[the RPA on the bulk modulus (on r²SCAN's orbitals)] YPt4In (space group Cmmm): RPA bulk modulus = 177 GPa
[the RPA on the bulk modulus (on r²SCAN's orbitals)] Cd2SrO3 (space group P-3m1, No. 164): RPA bulk modulus = 124 GPa
[the RPA on the bulk modulus (on r²SCAN's orbitals)] Zn2Cd2CuNi (space group Amm2, No. 38): RPA bulk modulus = 107 GPa
[the RPA on the bulk modulus (on r²SCAN's orbitals)] rock-salt scandium monoarsenide (space group Fm-3m, No. 225): RPA bulk modulus = 91 GPa
[the RPA on the bulk modulus (on r²SCAN's orbitals)] boron nitride (space group F-43m, No. 216): RPA bulk modulus = 392 GPa [lab value: bulk modulus 358 GPa (zincblende)]
[the RPA on the bulk modulus (on r²SCAN's orbitals)] TaNb3C4 (space group R-3m): RPA bulk modulus = 319 GPa
[the RPA on the bulk modulus (on r²SCAN's orbitals)] CdHgRh (space group Pmmm, No. 47): RPA bulk modulus = 102 GPa
[the RPA on the bulk modulus (on r²SCAN's orbitals)] W4HfC5 (space group P6_3/mmc, No. 194): RPA bulk modulus = 366 GPa
[the RPA on the bulk modulus (on r²SCAN's orbitals)] BiLaO4 (space group C2/c, No. 15): RPA bulk modulus = 124 GPa
[the RPA on the bulk modulus (on r²SCAN's orbitals)] PaBN (space group Cmcm): RPA bulk modulus = 261 GPa
[the RPA on the bulk modulus (on r²SCAN's orbitals)] Pd3Au5 (space group P-6m2): RPA bulk modulus = 174 GPa
[the RPA on the bulk modulus (on r²SCAN's orbitals)] Re2WC2 (space group P6_3/mmc, No. 194): RPA bulk modulus = 404 GPa
[the RPA on the bulk modulus (on r²SCAN's orbitals)] B6O (space group R-3m): RPA bulk modulus = 231 GPa [lab value: bulk modulus 221 GPa (ceramic, 298 K, with <1% B2O3, extrapolated to zero porosity)]
[the RPA on the bulk modulus (on r²SCAN's orbitals)] InZnAg2 (space group Pmmn, No. 59): RPA bulk modulus = 88 GPa
[the RPA on the bulk modulus (on r²SCAN's orbitals)] ordered Zr2Ta0.5Nb0.5N3 (space group P-62m, No. 189): RPA bulk modulus = 240 GPa